Simulation summary

With r2SCAN+rVV10, we obtain for a free-standing HfO2 slab (parent phase: tetragonal P42/nmc, orientation: (100), cation layers: 8) (indexing cell 3.6 Å × 3.6 Å × 5.2 Å, H2O uptake of 3 per 37 Å² per side) (remark: not checked against measurements; it may have no barrier to the lower form; some molecules are loosely bound and turn easily; sensitive to the arrangement of H; only metastable; the k-mesh can miss a band edge) a mean ionization potential (IP) of the top and bottom surfaces of 6.50 eV, an electron affinity χ (two-surface average) of 1.58 eV and a calculated band-gap energy (counting any surface states) of 4.9 eV.